Calculated properties

baddeleyite-type HfO2, complex of a vacancy on the O sublattice and Ba incorporated on the Hf sublattice, charge +1, spin 1/2, on the O site with 3 Hf at a mean 2.08 Å, about C1 symmetry, nucleus: Hf with 7 O at 2.02 to 2.32 Å, 4.81 Å from the atom with the most spin by DD-PBE0 on HSE06 geometries (remark: this charge is never the stable one; the isotropic part lacks core polarization) -> ¹⁷⁷Hf isotropic hyperfine parameter a_iso -0.71 MHz, ¹⁷⁷Hf anisotropic hyperfine parameter b (A∥ = a + 2b) 0.05 MHz